Computed values

DD-PBE0 on HSE06 geometries gives Ca_Al in wurtzite aluminium nitride (P6₃mc) (charge +1, spin 1, about Cs symmetry, nucleus: Al with 4 N at 1.85 to 1.94 Å, 1.94 Å from the atom with the most spin, mean of 2 alike) (remark: the isotropic part lacks core polarization) an isotropic ²⁷Al HFCC of -11.1 MHz and an axial part b of the aluminum-27 hyperfine interaction (A∥ = A_iso + 2b) of 0.48 MHz.